Calculated properties

Al(C$_{2}$H$_{5}$)Br(ads) → AlBr(ads) + C$_{2}$H$_{5}$(ads) on Al$_{3}$Ti(110) with Al termination
functional: rev-vdW-DF2
Al-C separation at the saddle point for the dissociating bond: 2.59 Å
ν‡ (magnitude of the imaginary frequency, fixed slab): 64 cm⁻¹
net adsorbate charge at the transition state from Bader analysis: -0.87 e
ZPE(TS) − ZPE(reactant state): -0.02 eV

the reaction Al(C2H5)(acac)* → Al(acac)* + C2H5* on Al/Sc-terminated Al3Sc(111), acac: acetylacetonate
functional: rev-vdW-DF2
Al-C separation at the saddle point for the dissociating bond: 2.42 Å
ν‡ (magnitude of the imaginary frequency, fixed slab): 119 cm⁻¹
net adsorbate charge at the transition state from Bader analysis: -0.91 e
ZPE(TS) − ZPE(reactant state): -0.02 eV

AlH(CH$_{3}$)$_{2}$F(ads) → AlH(CH$_{3}$)F(ads) + CH$_{3}$(ads) on RuAl(100) with Al termination
functional: rev-vdW-DF2
remark: an earlier saddle may be higher
Al-C separation at the saddle point for the dissociating bond: 3.79 Å
ν‡ (magnitude of the imaginary frequency, fixed slab): 184 cm⁻¹
net adsorbate charge at the transition state from Bader analysis: -1.24 e
ZPE(TS) − ZPE(reactant state): -0.02 eV

Al(CH$_{2}$CHCH$_{2}$)Cl* → AlCl* + CH$_{2}$CHCH$_{2}$* on Al/Ir-terminated IrAl(110)
functional: rev-vdW-DF2
Al-C separation at the saddle point for the dissociating bond: 2.99 Å
ν‡ (magnitude of the imaginary frequency, fixed slab): 125 cm⁻¹
net adsorbate charge at the transition state from Bader analysis: 0.47 e
ZPE(TS) − ZPE(reactant state): -0.02 eV